compound; space group; case; method; remark; result
defect chalcopyrite Al2ZnTe4; -; -; derived from HSE06, and from the study of doping limits (r2SCAN+rVV10, against HSE06's band edges); -; span between the two doping limits 1.37 eV
β-CdP2; P4_32_12, tetragonal; N interstitial (N(i)); r2SCAN; with the framework broken; binding energy of one added N atom -1.54 eV
Cd3Au2; R-3m, rhombohedral; -; r2SCAN; -; magnetic moment 0.00 μB per atom
SrPd6HgBi4; P-1; -; r2SCAN; -; volume 22.0 Å³ per atom